{"formula": "TaPt₄", "sg": "C2/m, monoclinic", "case": "neutral Ta-site vacancy, 30-atom cell, Pt-rich", "xc": "BEEF-vdW", "remark": "doubtful: it includes the strain energy of another functional's geometry", "energy of formation [eV]": 1.2}
{"formula": "Zr4NbZn5", "sg": "P4/mmm", "xc": "HSE", "average DOS within approximately ±0.2 eV of the Fermi level [states/eV per atom]": 0.331}
{"formula": "(100) LaRuIrGa₂ surface", "sg": "I4̄m2, tetragonal", "case": "4.4 Å film", "xc": "GGA-PBEsol", "average DOS within approximately ±0.2 eV of the Fermi level [states/eV per atom]": 0.750}
{"formula": "SrMg4La", "sg": "F-43m", "xc": "LDA", "average DOS within approximately ±0.4 eV of the Fermi level [states/eV per atom]": 0.879}
{"formula": "Cr₃Pt₂Au₃", "sg": "Cmmm, orthorhombic", "xc": "r²SCAN", "remark": "not the ground state", "ν (Hill average)": 0.362, "isotropic aggregate V_P [km s⁻¹]": 3.869, "isotropic aggregate V_S [km s⁻¹]": 1.798, "θ_D from elastic constants [K]": 238.9}
{"formula": "(100) ZrHgS₂ surface", "sg": "C2/c, monoclinic", "case": "6.2 Å film", "xc": "r²SCAN", "ionization potential [eV]": 5.7}
{"formula": "SrCa₂NSb", "sg": "P4/mmm, tetragonal", "xc": "GGA-PBEsol", "bulk modulus B_0 [GPa]": 58}
{"formula": "InGa₃As₄", "sg": "Pm3̄m, cubic", "xc": "rSCAN", "remark": "doubtful: it includes the strain energy of another functional's geometry", "heat of formation [eV/atom]": 0.0}
{"formula": "(001) NpN surface", "sg": "Fm3̄m, cubic", "case": "14.4 Å film", "xc": "r²SCAN", "average DOS within approximately ±0.2 eV of the Fermi level [states/eV per atom]": 1.328, "spin polarisation of the electronic states near the Fermi level [%]": 61.64, "largest atomic spin magnetic moment [μB]": 3.524}
{"formula": "Hf₄SnC₂Bi", "sg": "P6̄m2, hexagonal", "case": "neutral O at an interstitial site, 32-atom cell, from the pure elements", "xc": "r²SCAN", "remark": "doubtful", "energy of formation [eV]": -2.5}
{"formula": "Pd₇SnGe₂", "sg": "Fmmm, orthorhombic", "case": "Ag incorporated on the Pd sublattice (11-fold site), 1 in 21", "xc": "r²SCAN", "ΔE_sub [eV]": 1.0}
{"formula": "Cs2ZnSnTe2Se2", "sg": "C2", "xc": "r²SCAN", "calculated band gap [eV]": 1.7}